TASK on r²SCAN geometries gives heavily selenium-doped AlN (P63mc, 6.25% of the nitrogen replaced, 3.0×10²¹ dopant atoms/cm³) (non-SOC calculation, ordered array of neutral impurities, host at its undoped r2SCAN lattice constants) (remark: not checked against measurements; the structure may be peculiar to so small a cell) a calculated mean position of the majority-spin Se p level in the band gap with respect to the valence band top of 0.02 eV, a calculated lower edge of the majority-spin Se p in-gap level relative to the valence band maximum of -0.78 eV, a calculated top of the majority-spin Se p impurity band in the band gap, measured from the valence band maximum of 0.50 eV, an electron filling of the majority-spin selenium p level in the bandgap of 100 % and a Se site projection of the spin-majority Se p-derived gap state of 33 %.